First-principles data

[ωB97M-V//ωB97X-D3(BJ)] gas-phase dissociative ionization e⁻ + Me-amd → CH3NCNCH3⁺ + CH3 + 2 e⁻, parent molecule: the neutral radical of the N,N'-dimethylacetamidinato ligand (remark: not checked against measurements): thermochemical threshold at 0 K = 9.81 eV
[r²SCAN-D4//ωB97X-D3(BJ)] electron-impact ion-pair formation from gas-phase SiHCl2Br giving SiHClBr⁺ and Cl⁻ (remark: not checked against measurements): thermochemical threshold at 0 K = 8.81 eV
[CCSD(T)//ωB97X-D3(BJ)] gas-phase dissociative electron attachment e⁻ + NbO(OMe) → Nb(OMe) + O⁻ (remark: not checked against measurements; some of this molecule's thresholds have a large triples correction): thermochemical threshold at 0 K = 6.27 eV
[ωB97M-V//ωB97X-D3(BJ)] the gas-phase ion-pair formation e⁻ + c-C4F8 → c-C4F7⁺ + F⁻ + e⁻, parent molecule: octafluorocyclobutane (remark: not checked against measurements): thermochemical threshold at 0 K = 11.59 eV
[B2GP-PLYP-D3(BJ)//ωB97X-D3(BJ)] MoOCl⁻ + F dissociation channel of electron attachment to an isolated MoOFCl molecule (remark: not checked against measurements; a ground state's spin is unsure): thermochemical threshold at 0 K = 4.18 eV
[r²SCAN-D4//ωB97X-D3(BJ)] the gas-phase ion-pair formation e⁻ + MoCp(OH) → MoCp⁺ + OH⁻ + e⁻ (remark: not checked against measurements): thermochemical threshold at 0 K = 9.54 eV
[B2GP-PLYP-D3(BJ)//ωB97X-D3(BJ)] ion-pair process e⁻ + CF3SO3H → [SO2(OH)]⁻ + [CF3]⁺ + e⁻ (gas phase), parent molecule: trifluoromethanesulfonic acid (remark: not checked against measurements): thermochemical threshold at 0 K = 8.62 eV
[ωB97M-V//ωB97X-D3(BJ)] the gas-phase dissociative ionization e⁻ + Zr(NHMe)(OMe)3 → Zr(OMe)3 + NHMe⁺ (rearranged) + 2 e⁻ (remark: not checked against measurements): thermochemical threshold at 0 K = 9.80 eV
[ωB97M-V//ωB97X-D3(BJ)] gas-phase electron-impact dissociative ionization Pd(OH) + e⁻ → Pd⁺ + OH + 2e⁻ (remark: not checked against measurements): thermochemical threshold at 0 K = 10.46 eV
[r²SCAN-D4//ωB97X-D3(BJ)] gas-phase ion-pair formation e⁻ + Zr(OMe)4(NH3) → Zr(OMe)4⁻ + NH3⁺ + e⁻ (remark: not checked against measurements): thermochemical threshold at 0 K = 10.82 eV
[B2GP-PLYP-D3(BJ)//ωB97X-D3(BJ)] gas-phase ion-pair process e⁻ + In(NCO)3 → In(NCO)2⁺ + NCO⁻ + e⁻ (remark: not checked against measurements): thermochemical threshold at 0 K = 8.15 eV
[CCSD(T)//ωB97X-D3(BJ)] gas-phase dissociative ionization e⁻ + SiHMeCl → SiHMe⁺ + Cl + 2 e⁻ (remark: not checked against measurements): thermochemical threshold at 0 K = 12.07 eV
[B2GP-PLYP-D3(BJ)//ωB97X-D3(BJ)] the gas-phase dissociative ionization e⁻ + WPhF5 → WPhF4 + F⁺ + 2 e⁻ (remark: not checked against measurements): thermochemical threshold at 0 K = 21.46 eV
[r²SCAN-D4//ωB97X-D3(BJ)] the gas-phase ion-pair formation e⁻ + Ir(C5Me5)(CO)2 → Ir(CO)2⁻ + C5Me5⁺ + e⁻ (remark: not checked against measurements): thermochemical threshold at 0 K = 8.43 eV
[PBE0-D3(BJ)//ωB97X-D3(BJ)] gas-phase dissociative ionization e⁻ + WOF4(OMe2) → WOF3(OMe2)⁺ + F + 2 e⁻ (remark: not checked against measurements): thermochemical threshold at 0 K = 12.36 eV
[ωB97M-V//ωB97X-D3(BJ)] electron-impact ion-pair formation from gas-phase AlFCl giving AlCl⁺ and F⁻ (remark: not checked against measurements): thermochemical threshold at 0 K = 10.38 eV
[r²SCAN-D4//ωB97X-D3(BJ)] electron ionization of gaseous WH with loss of a neutral hydrogen atom to leave W⁺ + 2e⁻ (remark: not checked against measurements; includes a large, rough spin-orbit shift): thermochemical threshold at 0 K = 10.72 eV
[PBE0-D3(BJ)//ωB97X-D3(BJ)] CF3CHOH⁻ (rearranged structure) + CF3 product channel of electron attachment to (CF3)2CHOH in the gas phase, parent molecule: hexafluoroisopropanol (remark: not checked against measurements): thermochemical threshold at 0 K = 1.28 eV
[r²SCAN-D4//ωB97X-D3(BJ)] ScH(OH) + H⁻ channel of DEA to gaseous ScH2(OH) (remark: not checked against measurements): thermochemical threshold at 0 K = 2.28 eV
[ωB97M-V//ωB97X-D3(BJ)] gas-phase dissociative electron attachment e⁻ + Ru(CO)4(NMe3) → Ru(CO)3(NMe3)⁻ + CO (remark: not checked against measurements): thermochemical threshold at 0 K = 0.56 eV
[r²SCAN-D4//ωB97X-D3(BJ)] gas-phase DEA pathway of Mo(CO)(N2) with Mo(N2)⁻ as the ionic fragment and CO as the neutral fragment (remark: not checked against measurements; a ground state's spin is unsure): thermochemical threshold at 0 K = 1.33 eV
[PBE0-D3(BJ)//ωB97X-D3(BJ)] gas-phase ion-pair formation e⁻ + AlH(tBu) → Al(tBu)⁺ + H⁻ + e⁻ (remark: not checked against measurements): thermochemical threshold at 0 K = 8.28 eV
[ωB97M-V//ωB97X-D3(BJ)] gas-phase dissociative ionization e⁻ + TiF2(NMe2) → TiF2 + NMe2⁺ + 2 e⁻ (remark: not checked against measurements; unsure, as CCSD(T) disagrees; a ground state's spin is unsure; the ion is taken intact, though it has a lower isomer): thermochemical threshold at 0 K = 12.41 eV
[r²SCAN-D4//ωB97X-D3(BJ)] electron-impact ion-pair formation from gas-phase ZrF2Cl2 giving ZrFCl2⁺ and F⁻ (remark: not checked against measurements): thermochemical threshold at 0 K = 11.11 eV